{"compound": "near-interface O interstitial in Si4O5N2/Si(001)", "system": "1.0 Å into the Si from interface 2, bonded to 2 Si at charge 0, Fermi level at the VBM of Si, against O2 molecules", "method": "r2SCAN meta-GGA", "remark": "one site in one model; not checked against measurements", "formation energy of the defect with charge q = 0 [eV]": -4.16}
{"compound": "WO* on W(110)", "method": "rev-vdW-DF2", "remark": "this method missed its lab check", "formation energy w.r.t. W(s) + H2O(g) + H2(g) [eV]": -0.03}
{"compound": "interstitial F in amorphous In-Ga-Zn oxide (In:Ga:Zn = 1:4:1)", "system": "at a site where it rests at charge -1 as a fluoride ion, with F bonded to Ga at 1.96 Å, Zn at 2.11 Å, Fermi level at the conduction band minimum, against ½F2", "method": "HSE06 (relaxed in HSE06)", "remark": "a learned potential made the glass; not checked against measurements; one site in one model", "formation energy at charge -1 [eV]": -3.07}
{"compound": "CH3CH2CH2CH2* on Mo(110)", "method": "RPBE//rev-vdW-DF2", "remark": "the same calculation in rev-vdW-DF2 missed its lab check", "formation energy ΔE_f with respect to gaseous CH4 and H2 [eV]": 2.91}
{"compound": "F_O in a-Ga2O3", "system": "O site, d(Ga–O) = 1.90, 1.90, 1.98 Å in the defect-free cell, E_F = E_CBM, chemical potentials from ½F2 and ½O2", "method": "HSE06 (relaxed in HSE06)", "remark": "a learned potential made the glass; not checked against measurements; one site in one model", "formation energy at charge +1 [eV]": 0.35, "formation energy at charge -1 [eV]": 0.23}
{"compound": "CH2C(O)CHC(C)O* on Ru(0001)", "method": "r2SCAN+rVV10//rev-vdW-DF2", "remark": "the same calculation in rev-vdW-DF2 missed its lab check", "formation energy relative to CH4(g), H2O(g) and H2(g) [eV]": 5.58}
{"compound": "adsorbed CH2NCH on Si-terminated tetragonal MoSi2(112)", "method": "rev-vdW-DF2", "remark": "this method missed its lab check", "formation energy relative to CH4(g), NH3(g) and H2(g) [eV]": 2.38}
{"compound": "Hf(NH)F3 adsorbed on Hf/N-terminated HfN(100)", "method": "optB88-vdW//rev-vdW-DF2", "remark": "the same calculation in rev-vdW-DF2 missed its lab check", "formation energy w.r.t. Hf(s) + HF(g) + NH3(g) + H2(g) [eV]": -9.42}
{"compound": "near-interfacial V_O in model 2 of an amorphous SiO2/InGaZnO4 bilayer, both layers amorphous", "system": "a-InGaZnO4 side, 5.2 Å from interface 1, local coordination 1 Ga + 1 In + 2 Zn, Fermi level at the valence band maximum of a-InGaZnO4, O2 molecule reference", "method": "r2SCAN meta-GGA", "remark": "one site in one model; not converged with the cell's size; not checked against measurements", "formation energy of the defect with charge q = +1 [eV]": 2.64}
{"compound": "CCHCCHCO adsorbed on Ni(111)", "method": "rev-vdW-DF2", "remark": "this method missed its lab check", "formation energy relative to CH4(g), H2O(g) and H2(g) [eV]": 6.35}
{"compound": "SiH3 adsorbed on silicon-terminated C54-TiSi2(111) after deposition of 8.8 at./nm² of silicon", "system": "periodic surface cell of 1.36 square nanometres", "method": "optB88-vdW//rev-vdW-DF2", "remark": "the same calculation in rev-vdW-DF2 missed its lab check on clean surfaces", "formation energy ΔE_f with respect to gaseous SiH4 and H2 [eV]": -0.55, "change in adsorbate binding energy from the clean surface (positive = weakened, negative = strengthened) [eV]": -0.21}
{"compound": "interstitial oxygen in low-density amorphous InGaZnO4 (4.75 g/cm³)", "system": "at a site where it rests at charge 0 as a peroxide ion, with O bonded to Ga at 1.91 Å, In at 2.21 Å, and O bonded to Zn at 2.06 Å, In at 2.22 Å, Fermi level at the conduction band minimum, against ½O2", "method": "HSE06 (relaxed in HSE06)", "remark": "a learned potential made the glass; not checked against measurements, and a related check on crystals missed; one site in one model", "formation energy at charge 0 [eV]": 0.82, "formation energy at charge -2 [eV]": -1.44}